First-principles data

Formula & Symmetry & Functional & Remark & Result \\
\hline
MgHfIrAl & F-43m & r2SCAN & - & enthalpy of formation -0.72 eV/atom \\
Fe7Ta3O18 & P312 & r2SCAN & the magnetic order is undecided & energy advantage of parallel spin alignment over the best alternative arrangement -336 meV per magnetic atom \\